Calculations on the reaction Ni(iPr-amd)2* → Ni(iPr-amd)* + iPr-amd* on Ni-terminated δ-Ni2Si(100) (axes b < a < c) (iPr-amd: N,N'-diisopropylacetamidinate) with harmonic transition-state theory on optB88-vdW//rev-vdW-DF2 (remark: the same calculation in rev-vdW-DF2 missed its lab check on barriers; DFT didn't follow the whole path) yield a base-10 logarithm of the forward reaction rate constant in s⁻¹ at 200 °C of 7.5, a base-10 logarithm of the forward reaction rate constant in s⁻¹ at 300 °C of 8.6, a base-10 logarithm of the forward reaction rate constant in s⁻¹ at 400 °C of 9.3, a base-10 logarithm of the per-site reverse rate constant in s⁻¹ at 300 °C and unit coverages of -6.6 and a log10 γ at 300 °C, γ = reaction probability per gas-surface collision of 0.0. With rev-vdW-DF2, we obtain for Ti(NH2)Br2 on the mixed nitrogen/titanium-terminated TiN (100) surface a d_N–H of the adsorbed species of 1.02 Å. With LAK on r²SCAN geometries, we obtain for a Zn atom (bonded to 5 O; to 4 O without the defect; 2.44 Å from the defect) at interstitial H (charge -1; as a hydroxyl; nearest metals Ga at 2.2 Å, Ga at 2.4 Å, Zn at 2.4 Å, Zn at 2.6 Å and Zn at 2.7 Å) in amorphous ternary oxide containing gallium and zinc in a mole ratio of 1 to 1 (remark: such values missed their lab check; a learned potential made the glass; metals trap two of the electrons, and in HSE06 such forms are almost never as stable as charge +1; includes a lasting rearrangement of the glass) a ⁶⁷Zn NMR quadrupolar coupling parameter C_Q of 18.9 MHz. With DFT (r2SCAN), we obtain for an O atom (bonded to 3 In; to 4 In without the defect; 2.81 Å from the defect) at an O vacancy holding one H (charge -1; as H on metal; the missing O was bonded to 1 In and 2 Ga; nearest metals Ga at 1.8 Å, In at 2.0 Å, Ga at 2.7 Å, Ga at 3.0 Å and Ga at 3.5 Å) in amorphous ternary oxide containing indium and gallium in a mole ratio of 3 to 1 (remark: such values missed their lab check; a learned potential made the glass; it may ionize in a larger cell; metals trap two of the electrons, and in HSE06 such forms are almost never as stable as charge +1) a ¹⁷O NMR quadrupolar coupling parameter C_Q of 3.25 MHz and an EFG asymmetry parameter η of 0.37.